- Li2CdGeS2Te2 (Fmm2): PBEsol Voigt–Reuss–Hill shear modulus 13.55 GPa, E_Hill 35.79 GPa, ν (Hill average) 0.321, longitudinal sound velocity v_l (polycrystalline) 3.458 km s⁻¹, isotropic aggregate V_S 1.776 km s⁻¹
- Al3BAs2P2 (Fmm2, orthorhombic): LDA Voigt–Reuss–Hill shear modulus 57.76 GPa, E_Hill 144.0 GPa, maximum zone-centre vibrational frequency of the computational cell 628.6 cm^-1, energy of mixing ΔE_mix (reference states: B2AsP and Al2AsP, both in space group P-4m2) 102.4 meV atom⁻¹, ν (Hill average) 0.246, Vickers hardness (empirical model) 8.722 GPa